According to HSE06 on r2SCAN geometries, an O atom (bonded to 3 In and 1 Zn; 3.47 Å from the defect) at an O vacancy holding one H (charge -1; as H on metal; the missing O was bonded to 1 In, 1 Ga and 2 Zn; nearest metals Ga at 1.7 Å, Zn at 1.9 Å, In at 2.4 Å, Zn at 2.5 Å and Ga at 3.5 Å) in a-InGaZnO4 cooled at a rate of 3 × 10¹² K/s (remark: such values missed their lab check; a learned potential made the glass; it may ionize in a larger cell; metals trap two of the electrons, and in HSE06 such forms are almost never as stable as charge +1) has a C_Q(¹⁷O) of 2.49 MHz. According to LAK on r2SCAN geometries, an O atom (bonded to 3 In; 3.87 Å from the defect) at an O vacancy (charge +2; the missing O was bonded to 3 In and 1 Zn; nearest metals In at 2.4 Å, In at 2.4 Å, In at 2.4 Å, Zn at 2.9 Å and In at 3.2 Å) in a-In–Ga–Zn–O with cation ratio In:Ga:Zn = 3:1:2 (remark: such values missed their lab check; a learned potential made the glass) has a C_Q(¹⁷O) of 3.65 MHz. At the r2SCAN meta-GGA level, an O atom (bonded to 1 In, 1 Ga and 2 Zn at 1.89 to 2.11 Å) in amorphous In-Ga-Zn oxide (In:Ga:Zn = 1:2:1) (defect-free, quenched sample 1) (remark: such values missed their lab check; a learned potential made the glass) shows a C_Q(¹⁷O) of 1.65 MHz and a quadrupolar asymmetry parameter η_Q of 0.89. According to LAK on r2SCAN geometries, an O atom (bonded to 2 In and 2 Zn; 2.94 Å from the defect) at an O vacancy holding one H (charge +1; as H on metal; the missing O was bonded to 2 In and 2 Zn; nearest metals Zn at 2.0 Å, In at 2.2 Å, In at 2.2 Å, Zn at 2.5 Å and Zn at 3.5 Å) in a-In–Ga–Zn–O with cation ratio In:Ga:Zn = 2:1:1 (remark: such values missed their lab check; a learned potential made the glass) has a C_Q(¹⁷O) of -1.88 MHz. According to r2SCAN meta-GGA, an O atom (bonded to 2 In and 1 Ga at 1.93 to 2.18 Å) in a-InGaO (In:Ga = 3:1) (quenched sample no. 4, free of defects) (remark: such values missed their lab check; a learned potential made the glass) has a C_Q(¹⁷O) of 3.66 MHz and a quadrupolar asymmetry parameter η_Q of 0.34. At the LAK on r2SCAN geometries level, an O atom (bonded to 3 In and 1 Zn; 3.91 Å from the defect) at interstitial H (charge +1; as a hydroxyl; nearest metals Ga at 2.5 Å, Ga at 2.5 Å, In at 2.6 Å, Ga at 2.7 Å and In at 3.1 Å) in a-In–Ga–Zn–O with cation ratio In:Ga:Zn = 2:2:1 (remark: such values missed their lab check; a learned potential made the glass) shows a C_Q(¹⁷O) of -2.60 MHz. At the r2SCAN meta-GGA level, an O atom (bonded to 2 In, 1 Ga and 1 Zn at 1.86 to 2.49 Å) in a-In–Ga–Zn–O with cation ratio In:Ga:Zn = 2:1:2 (quenched sample no. 3, free of defects) (remark: such values missed their lab check; a learned potential made the glass) shows a C_Q(¹⁷O) of 3.05 MHz and a quadrupolar asymmetry parameter η_Q of 0.48. At the LAK on r2SCAN geometries level, an O atom (bonded to 1 In and 2 Ga; 3.63 Å from the defect) at interstitial H (charge -1; as a hydroxyl; nearest metals Ga at 2.3 Å, Zn at 2.5 Å, Ga at 2.8 Å, Zn at 2.8 Å and Ga at 2.9 Å) in amorphous In-Ga-Zn oxide (In:Ga:Zn = 1:3:2) (remark: such values missed their lab check; a learned potential made the glass; metals trap two of the electrons, and in HSE06 such forms are almost never as stable as charge +1; the sign means little, as η is near 1) shows a C_Q(¹⁷O) of -2.92 MHz.